With MACE-MPA-0 (machine-learned potential), we obtain for the (100) facet of ordered Sc₀.₅Al₀.₅N [No. 12] (film thickness 13.1 Å) a surface energy of 1.08 J/m².
Calculations on the neutral N vacancy (V_N) in NZr [No. 139] ((001) biaxial strain ε = -0.75%, 32-atom cell, Zr-rich limit) with PBE yield a formation energy of -0.37 eV.
Calculations on BaGa₄Se₇ [No. 7] with SevenNet-l3i5+D3(BJ) (machine-learned potential) yield a formation energy of -0.88 eV per atom.
Calculations on In2AlN3 [P3m1] with HSE06@PBE yield a calculated widest gap near the Fermi level of 1.336 eV and a calculated gap between filled and empty levels of 1.336 eV.
With LDA, we obtain for F₆KNiRb [No. 216] a mean electron effective mass of 2.30 electron masses.
With PET-OMAD-S (machine-learned potential), we obtain for AgGa₆Hf₄Zn [No. 12] a bulk modulus of 120 GPa.
With PBE, we obtain for a neutral Nb-on-Si antisite defect (Nb_Si) (site 2 of 4) in ordered Ta₀.₇₅Nb₀.₂₅SiC₂ [No. 156] (48 atoms per supercell) a mean outward shift of the defect site's first shell of neighbours of 0.146 Å and a largest shift of a host atom of 0.201 Å.
With r2SCAN, we obtain for Ti-site Hf (Hf_Ti) in a sheet of Se₂Ti (1 in every 12 substituted) an electron affinity of 5.42 eV.